Simulation summary

With DFT (LDA), we obtain for monoclinic Cd7S2Se3Te2 (space group No. 8) a theoretical ε(lowest unoccupied) − ε(highest occupied) of 0.000 eV. Calculations on Mg substituting for Nb in GdNbO4 (space group C2/c) (1 in 4) with DFT-r2SCAN yield a substitution energy of 8.53 eV.